HSE03 gives Zr replacing U (ZrU) in UReB<sub>3</sub> (P6<sub>3</sub>/mmc) (substitution level 1/12) a N(E) within ~0.4 eV of E<sub>F</sub> of 0.369 states/eV per atom.

PET-OMat-S (machine-learned potential) gives AgCuAl<sub>2</sub>Se<sub>4</sub> (I-42m) a VRH shear modulus G of 21.74 GPa, a Young's modulus (Voigt–Reuss–Hill average) of 58.04 GPa, a C<sub>11</sub> of 76.72 GPa, a C<sub>12</sub> of 51.68 GPa, a C<sub>13</sub> of 48.12 GPa and a C<sub>33</sub> of 78.86 GPa.

DFT (LDA) predicts that a neutral missing Al atom (VAl) (8-fold site) in Rh<sub>2</sub>NiAl<sub>3</sub> (P4/mmm) (24 atoms/cell) has a N(E) within ~0.4 eV of E<sub>F</sub> of 0.341 states/eV per atom.

DFT (r2SCAN) predicts that HfIr<sub>2</sub>Zn (Fm-3m) has a length of lattice vector a of 6.270 Å.

DFT (LDA) gives a neutral Ta vacancy in Ti5TaAl2C4 (P-3m1) (48-atom cell, from the pure elements) (remark: doubtful: it includes the strain energy of another functional's geometry) a formation enthalpy of 6.70 eV.

DFT-PBEsol predicts that Pb substituting for Al in AgAlGeO4 (I-4) (1 in 5) has a net spin magnetization integrated over the cell of 0.926 μB and a max. atomic spin moment m<sub>s</sub> of 0.124 μB.

hybrid DFT (HSE06) gives the (100) facet of Nb<sub>5</sub>In<sub>2</sub> (C2/m) (slab thickness = 9.9 Å) (remark: doubtful: it includes the strain energy of another functional's geometry) a surface energy of 2.08 J/m2.

hybrid DFT (HSE06) predicts that a neutral Fe vacancy (site 2 of 2) in HfFe6Ga6 (Immm) (26-atom cell) has a N(E) within ~0.4 eV of E<sub>F</sub> of 0.323 states/eV per atom, a spin polarization near the Fermi level of -21.11 %, a net spin magnetization integrated over the cell of 28.88 μB and a max. atomic spin moment m<sub>s</sub> of 3.022 μB.

DFT-PBEsol predicts that the (110) facet of CrMn<sub>2</sub>Ni (Fm-3m) (slab thickness = 6.0 Å) (remark: doubtful) has a mean nearest-neighbour distance of 2.402 Å, a film thickness (nucleus to nucleus) of 4.230 Å and a min. internuclear distance of 2.344 Å.

DFT-PBEsol predicts that Ir<sub>3</sub>Co<sub>2</sub> (R-3m) has a total magnetic moment per atom of 0.60 μ_B/atom.

SevenNet-0 (machine-learned potential) predicts that Cr replacing Fe (CrFe) in FeCo<sub>2</sub>Ni (P4/mmm) (substitution level 1/8) has an energy of substitution of -0.11 eV.

HISS predicts that CsTlCu<sub>2</sub>Cl<sub>4</sub> (I222) has a calculated lowest direct bandgap of 4.906 eV.